{"formula": "monoclinic NaAgAu2Hf2O6", "sg": "No. 12", "xc": "r²SCAN", "total magnetic moment per atom [μB/atom]": 0.0}
{"formula": "CaBe(CO3)2", "sg": "P-4", "xc": "r²SCAN", "total magnetic moment per atom [μB/atom]": 0.0}